MnSnNP (P3m1) (-0.5% uniaxial strain along [1-100]) was studied in PBEsol, where its electronic DOS in a window of about ±0.2 eV centered on the Fermi energy equals 0.509 states/eV per atom, its average vF equals 3.080 10⁵ m/s, its spin polarization P close to the Fermi level equals -25.44 %, its highest spin magnetic moment among all atomic sites equals 1.988 Bohr magnetons, its E(ε) − E(0) equals 0.108 meV/atom and its uniaxial stress (+ tensile, − compressive) equals -0.495 GPa.
Within PBE, Re (P6₃/mmc, No. 194) (uniaxial strain ∥ [0001]: +2%) is found to have an electronic DOS in a window of about ±0.2 eV centered on the Fermi energy of 0.714 states/eV per atom, an average vF of 5.508 10⁵ m/s, an E(ε) − E(0) of 10.01 meV/atom and a uniaxial stress (+ tensile, − compressive) of 10.74 GPa.